Computed values

trigonal Li2SrSiO4 [P3121, #152] by r2SCAN+U, at the ground state's structure => predicted Ce³⁺ 5d level position below the host CBM 1.27 eV